At the B2GP-PLYP-D3(BJ)//ωB97X-D3(BJ) level, ion-pair production in the gas phase (e + TeO2(OH)2 → TeO(OH)2⁺ + O⁻ + e) (remark: not checked against measurements) shows a thermochemical threshold at 0 K of 10.78 eV.
According to scalar-relativistic CCSD(T), a single gas-phase pair of neutral Co and Tl atoms (lowest electronic state found, relative to the separate atoms) (remark: not checked against measurements) has an interaction energy ΔE_int at 0.8 Å of 469.4 eV and an interaction energy ΔE_int at 0.9 Å of 289.7 eV.
According to r2SCAN+rVV10, a shorted capacitor of wurtzite Al0.67Sc0.33N (0001) between Al(111) electrodes (8 cation planes thick, ordered alloy with zigzag chains of the rarer cation, fcc Al strained to fit the film, abrupt single-domain model, with 1/3 O added for each outermost cation at its top interface, polarized away from the top interface, at the interface that the polarization points toward) (remark: not checked against measurements; an electrode reconstructed) has an interlayer spacing between the last cation layer of the film and the first electrode layer of 2.72 Å, an out-of-plane buckling of the electrode's atomic layer adjacent to the film of 0.06 Å, an electrode Bader charge (half nearest the interface) of -2.79 e/nm², an average net Bader charge of the outermost N in the film of -2.24 e and a maximum vertical offset Δz of the film's N from its outermost cations (positive toward the electrode) of -0.49 Å.
At the RPBE//rev-vdW-DF2 level, the elementary step Al(CH3)2ClI* + TiI3* → Ti(CH3)I3* + Al(CH3)ClI* on the Al-terminated (110) surface of γ-TiAl (remark: this method puts whole depositions too far uphill) shows an energy of reaction with all species adsorbed separately of -0.06 eV.
According to optB88-vdW//rev-vdW-DF2, Cu(P(CH3)3)(acac) adsorbed on Cu(111) (acac: acetylacetonate) (remark: the same calculation in rev-vdW-DF2 missed its lab check on binding energies) has an adsorption Gibbs free energy ΔG_ads(T, p) at T = 200 °C and p = 10 Pa, harmonic approximation of -0.61 eV, an adsorption Gibbs free energy ΔG_ads(T, p) at T = 300 °C and p = 10 Pa, harmonic approximation of -0.32 eV and an adsorption Gibbs free energy ΔG_ads(T, p) at T = 400 °C and p = 10 Pa, harmonic approximation of -0.04 eV.
At the DFT (r2SCAN) level, a Ga atom (bonded to 4 O; 2.53 Å from the defect) at interstitial H (charge -1; as H on metal; nearest metals In at 1.8 Å, Zn at 1.9 Å, In at 2.3 Å, Ga at 2.5 Å and Zn at 3.4 Å) in a-In–Ga–Zn–O with cation ratio In:Ga:Zn = 5:1:3 (remark: such values missed their lab check; a learned potential made the glass; usually not the lowest form at this charge) shows a ⁷¹Ga QCC (C_Q) of 12.1 MHz and an electric field gradient asymmetry parameter of 0.50.
According to r2SCAN on HSE06 geometries, Au replacing Zn in zincite (ZnO) (charge 0, spin 1/2, about Cs symmetry, nucleus: O with 3 Zn at 1.94 to 2.02 Å and 1 Au at 2.04 Å, 2.04 Å from the atom with the most spin, mean of 2 alike) (remark: in a test radical the isotropic part was over 25% off the all-electron value) has a ¹⁷O A_iso of -14.3 MHz and a ¹⁷O dipolar hyperfine coupling T (A∥ = a_iso + 2T) of -15.2 MHz.
At the r2SCAN+rVV10 level, perovskite SrTiO3:Zr (1 Zr_Ti per 4 f.u.) ((001) film at -1% biaxial strain, space group P1) (remark: not checked against measurements; for one orientation of the dopants) shows an ECoN(Zr) of 6, a largest deviation of Zr from its ideal lattice site of 0.03 Å, a ⟨Ti–X⟩ bond length of 1.947 Å, a shortest Ti–ligand distance of 1.849 Å, an ECoN(Ti) of 5.8 and a largest deviation of Ti from its ideal lattice site of 0.14 Å.
According to rev-vdW-DF2, one Al atom replacing one Si atom 0.6 Å under the Si-terminated (111) face of TiSi2 in the C54 structure (axes a < b < c) (remark: the clean surface is partly reconstructed) has a signed vertical distance of Al above the clean slab's top atoms of -0.50 Å, an Al displacement from the ideal lattice site of 0.12 Å, a distance from the aluminum atom to its nearest silicon neighbor of 2.50 Å, a distance from the aluminum atom to its nearest titanium neighbor of 2.59 Å, a Bader charge on Al of 0.33 e and a maximum host-atom displacement of 0.18 Å.
At the r2SCAN + T-matrix and Boltzmann transport level, interstitial Mg in zincblende GeSi (ordered model, charge +2, no free-carrier scattering, 1e20 defects/cm³, 300 K, relaxation-time approximation) (remark: this method missed its lab check on dopants that give free carriers; the real, disordered material conducts heat much less well) shows a frequency below which phonons carry 50% of the heat of 1.8 THz and a phonon mean free path (MFP) at which cumulative κ reaches 50% of the total of 1000 nm.
At the r2SCAN+rVV10 level, polar orthorhombic (Pca21) Hf0.5Zr0.5O2 with Gd on 6.25% of the cation sites and compensating vacancies on 1.56% of the O sites ((111) film at -3% biaxial strain, one quasi-random Hf15Zr15Gd2O63 cell, uniform polarization reversal with oxygen crossing the cation planes, through Pbcm) (remark: not checked against measurements) shows a transition-state energy for polarization switching, relative to the initial polar state of 108.6 meV per formula unit, an energy of the switched state relative to the initial state, with the dopant sites unchanged of 9.6 meV per formula unit, a spontaneous polarization P_s (half the switched charge along c) of 61.9 μC/cm² and an OOP spontaneous polarization of 37.3 μC/cm².
According to r2SCAN+rVV10//rev-vdW-DF2, the reaction Ru(Me-amd)2(CO)2* → Ru(CH3NC(CH3)NCH2)(Me-amd)(CO)2* + H* on Ru(10-11) (Me-amd: N,N'-dimethylacetamidinate) (remark: the same calculation in rev-vdW-DF2 missed its lab check) has an intrinsic activation energy of the surface step, from the adsorbed reactant of 0.30 eV and a transition-state energy relative to the gas-phase reactant of -5.86 eV.